{"formula": "mercury titanate", "sg": "#12", "case": "temperature: 300, doping: 20", "xc": "DFT-r2SCAN", "complexity factor (n-type, 10²⁰ carriers/cm³, 300 K)": 3.2, "n-type PF_best/PF_worst at 300 K and the optimal doping for the best axis": 16.0, "Fermi surface complexity factor at 300 K for a hole concentration of 10²⁰ cm⁻³": 3.8, "p-type power factor anisotropy at 300 K (best-axis peak over worst-axis value at the same doping)": 2.1}